Simulation summary

| Crystal | Space group | System | Theory | Remark | Density of states within about 0.4 eV of the Fermi level [states/eV per atom] |
|---|---|---|---|---|---|
| HfNbCN | R3m, No. 160 | - | LAK | - | 0.305 |
| Ni4SiGe3 | Pm | Al substituting for Ge (site 3 of 3), 16.7% Al | DFT (PBE) | - | 0.304 |
| Mo3ReS8 | Imm2, No. 44 | - | GFN1-xTB (tight binding) | doubtful: it relaxed to a cell whose proportions differ from the given one's by over 8% | 0.229 |
| NbZrTi2Si4 | Pm | - | r2SCAN meta-GGA | - | 0.402 |
| Ni4AgCuSn2 | P4/mmm | Sb substituting for Sn (14-fold site), 25% Sb | AM05 | - | 0.593 |
| B27 titanium monosilicide | - | - | rSCAN | - | 0.366 |
| Hf2Zr3N5 | C2/m, No. 12 | - | DFT (PBE) | - | 0.330 |
| Nb3AlC2 | P6_3/mmc, No. 194 | point defect Ga_Al, 25% Ga substitution | DFT (PBEsol) | - | 0.311 |